First-principles data

Q: What does PBEsol give for the neutral O vacancy (V_O) (next to 1 P) in strontium borophosphate (SrBPO5) in No. 152 (calculated in a cell of 24 atoms)?
A: The computed width of the largest electronic gap close to E_F is 4.673 eV and the computed electronic gap between occupied and empty levels is 4.673 eV.

Q: What does BEEF-vdW give for a SrZn3(1 0 0) slab in No. 12 (film thickness 15.2 Å)?
A: The DOS near E_F (about ±0.4 eV) is 0.543 states/eV per atom.

Q: What does rev-vdW-DF2 give for a neutral Ga-on-Sn antisite (Ga_Sn) in CuGaSnSe4 in No. 82 (relative to the pure elements, supercell of 35 atoms) (remark: doubtful: it includes the strain energy of another functional's geometry)?
A: The E_f is -0.42 eV.

Task: estimate the PBEsol result for a WSi3C4(0 1 0) slab in No. 8 (film thickness 7.7 Å).
Answer: WF 4.71 eV

Task: estimate the SCAN+rVV10 result for Cs2La2SSe3 in No. 156 (remark: doubtful: it includes the strain energy of another functional's geometry).
Answer: ΔH_f -2.11 eV/atom

Q: What does rVV10 give for a two-dimensional (2D) nanosheet of GeSeTe in No. 25 (1-layer)?
A: The cleaving energy is 0.49 J/m2.

Q: What does PBEsol give for Rh on the Co site (Rh_Co) in C15 TaCo2 (1 out of 16)?
A: The DOS near E_F (about ±0.4 eV) is 1.383 states/eV per atom, the spin polarisation in the vicinity of the Fermi level is -11.14 %, the total spin magnetic moment of the cell is 4.818 μ_B and the maximum local spin moment is 0.355 μ_B.

Q: What does HSE06 give for Bi4S3OTe2 in C222?
A: The DOS near E_F (about ±0.4 eV) is 0.290 states/eV per atom.

Task: estimate the PBEsol result for Fe4PtPd2Ni3 in P4mm.
Answer: a-axis lattice constant 2.602 Å and c-axis length 18.03 Å

Q: What does PBEsol give for Ti4MoN4 in No. 87?
A: The lowest ω_opt(Γ) (< 0 if imaginary) is 185.3 cm^-1.

Task: estimate the MACE-MPA-0 (machine-learned potential) result for a Fe2Pt(0 0 1) slab in No. 141 (film thickness 11.3 Å).
Answer: surface energy σ 1.81 J/m2

Q: What does HSE06 give for a slab cut parallel to the (100) plane of ScMnSi (thickness: approx. 8 Å, indexing: ordered cell)?
A: The DOS near E_F (about ±0.2 eV) is 0.417 states/eV per atom, the spin polarisation in the vicinity of the Fermi level is 0.52 % and the maximum local spin moment is 3.641 μ_B.